First-principles data

compound, symmetry, case, theory, remark, result
ZrC, "Fm-3m, no. 225", interstitial W diffusion, HSE06 on r²SCAN geometries, not checked against measurements; a hybrid on so coarse a k-mesh is unreliable in a metal, migration barrier (in all three dimensions) 1.75 eV
ordered Ga0.75Al0.25P, "P-43m, no. 215", "substitutional Be impurity at the Al site, chemically ordered alloy, elemental reservoirs (Δμ_i = 0 for all species)", r²SCAN with HSE06 band edges, not checked against measurements, formation energy with Fermi level in mid gap 0.72 eV; most stable charge with Fermi level in mid gap -1 e
the reaction Ni(EtCp)2* → Ni(cyclo[C(CHCH3)CHCHCHCH])(EtCp)* + H* on Al-terminated NiAl(100), -, -, rev-vdW-DF2, this method puts whole depositions too far uphill; a bond is so stretched that an adsorbate may be little more than its pieces, reaction energy (each species adsorbed separately) -3.11 eV
unmodified gold (111), -, "ordered monolayer of the carboxylic acid C13H23F3O2 (R-COOH → RCOO* + ½ H2, R = 12,12,12-trifluorododecyl), 4.58 molecules per square nanometre, with 1 in the computational cell", optB88-vdW on rev-vdW-DF2 geometries, this kind of calculation missed its lab check; such changes were mostly too negative; noisy by about 0.05 eV; without the herringbone reconstruction, change in work function on coating 0.68 eV
"TiI4/H-covered γ-TiAl(110) (Al-terminated, 8.8 H/nm²)", -, slab cell with a surface area of 1.37 nm², r²SCAN+rVV10//rev-vdW-DF2, the same calculation in rev-vdW-DF2 missed its lab check on clean surfaces; the energy of spin polarization is rev-vdW-DF2's; the slab's lower magnetic state isn't used, adsorption energy (negative if bound) -2.70 eV
Si(100)(2×1) with two H atoms per dimer (one on each Si), -, "etch step H(g) → H (on the site's neighbour Si), with none of the surface's bonds parted, though Si-Si is stretched to 2.9 Å (the first reaction of H• near the C-Si back bond of (*Si)2(*SiH)CH; C in place of the reacting Si atom), A_cell = 1.18 nm²", r²SCAN+rVV10, -, zero-point correction to the reaction energy (from the separated reactants to the product) 0.19 eV
C, Fd-3m, "Ge on C's site next to Mg on C's site, charge +1, spin 1/2, about Cs symmetry, nucleus: C with 4 C at 1.48 to 1.57 Å, 1.48 Å from the atom with the most spin, mean of 2 alike", HSE06, -, isotropic ¹³C hyperfine coupling a -13.1 MHz; axial ¹³C hyperfine coupling b (A∥ = a + 2b) 2.73 MHz; net spin on the atom (in its Voronoi cell) 0.009 electrons; net s spin on the atom (in its PAW sphere) -0.002 electrons; net p spin on the atom (in its PAW sphere) 0.003 electrons
amorphous HfO2 surface at a coverage of 6.7 F atoms per nm², -, "Br atom (bonded to Hf of the surface) of reacted HBr (split into Br (on Hf) and H (on O)), surface coverage 0.84 nm⁻²", PBEsol ΔSCF on r²SCAN+rVV10 geometries, "its lab check passed, but had no case like this; one small patch, and a learned potential made the glass; the surface is metastable, as it has a lower form; other products may be lower", "core-level Br 3d5/2 binding energy (from the vacuum level of the adsorbate-free surface, calibrated to one measured line) 73.65 eV"